With DD-r2SCAN, we obtain for F at an interstitial site in m-hafnium dioxide (M_tot = 1 μ_B at q = 0, M_tot = 0 μ_B at q = -1, metastable state at q = 0) a ΔQ (0/-1) of 3.61 amu^½ Å and a max. atomic displacement, 0/-1 of 0.25 Å.